formula & symmetry & case & method & remark & result & expt. \\
\hline
ordered Sb2S0.5Se2.5 & #12 & - & AM05 & doubtful: it includes the strain energy of another functional's geometry & enthalpy of formation -0.2 eV per atom & - \\
Cu7Si2 & #164 & - & PBEsol & - & enthalpy of formation -0.1 eV per atom & - \\
Hg2MgTe4Zn & #82 & - & vdW-DF-C09 & - & enthalpy of formation -0.3 eV per atom & - \\
Bi2GaGe & #225 & - & LAK & - & enthalpy of formation 0.5 eV per atom & - \\
KNbSe2 & #194 & - & revPBE0 & - & calculated band-gap energy 1.9 eV & - \\
C6H3F3 & #15 & at 2 GPa & LDA & doubtful & orientationally averaged effective hole mass (harmonic average) 3.617 m₀ & - \\
AlBiO3 & C2/m & on the lattice of ScBiO3 & mBJ & - & CBM effective mass 0.81 m₀ & - \\
Na2ZnSiSe4 & I-42m & - & WC & - & orientationally averaged effective hole mass (harmonic average) 0.953 m₀ & - \\
Al3MoRu4 & #123 & - & HISS & without LO-TO splitting & ω_max(Γ) 404 cm-1 & - \\
C18H19I2FeN6O3S2 & #9 & - & RS-DDH & - & total magnetic moment per atom 0.1 Bohr magnetons per atom & - \\
alpha-MnO4S & - & -2.4% biaxial strain in the (001) plane & HSEsol & - & largest single-site spin moment (m_max) 4.625 μ_B & unstrained MnO4S (orthorhombic, Cmcm): ordered moment 4.8 μB (for Mn, 4.2 K) \\
As6AuGa2Sb3 & #156 & - & r2SCAN+D3(BJ) & - & volume per atom 28 Å3/atom & - \\
Ni5Ti & #65 & +1.5% biaxial strain in the (001) plane & PBEsol & - & mean density of states in a window of roughly ±0.2 eV centred on E_F 1.075 states/eV per atom; strain energy per atom 3.791 meV per atom; average in-plane stress (tensile positive) 3.602 GPa & - \\
KUF6 & R-3 & - & PBEsol & - & volume per atom 17 Å3/atom & - \\
C8H5IN4 & #2 & at 3 GPa & vdW-DF3-opt2 & - & volume per atom 10 Å3/atom & - \\
La2O7Zr2 & #12 & - & MN12-SX & - & calculated minimum direct band gap 5.156 eV & - \\
SnGe3Se3Te & Amm2 & - & TASK & - & lowest photon energy hν with α ≥ 10 μm⁻¹ 1.088 eV; R(589 nm) 60.08 %; real part of the complex refractive index at 589 nm 5.504; imaginary refractive index (589 nm) 3.584; real part of the complex refractive index at 193 nm 0.945; imaginary refractive index (193 nm) 1.862 & - \\
MgRh4CoGa2 & P4/mmm & - & HISS & - & total magnetic moment per atom 0.4 Bohr magnetons per atom & - \\
SeTa2 & #12 & - & r2SCAN & - & mean density of states in a window of roughly ±0.4 eV centred on E_F 0.482 states/eV per atom & - \\
Cu4W & #87 & - & SevenNet-l3i5 (machine-learned potential) & - & volume per atom 13 Å3/atom & - \\
Pt3Se6Te2V & #156 & +2% uniaxial strain along [11-20] & r2SCAN+D3(BJ) & doubtful: the cells may differ in a second way, such as a distortion that only some of them made, so their differences needn't come from the stated change & mean density of states in a window of roughly ±0.4 eV centred on E_F 0.344 states/eV per atom & - \\
BaCdZn2 & R3m & - & HSE06 & - & volume per atom 28 Å3/atom & - \\
SZn & #156 & +2% biaxial strain in the (10-10) plane & PET-OMAD-S (machine-learned potential) & - & strain energy per atom 6.263 meV per atom; average in-plane stress (tensile positive) 2.595 GPa & - \\
NpRh2Ge2 & I4/mmm & +3% uniaxial strain along [001] & LDA & - & volume per atom 17 Å3/atom & - \\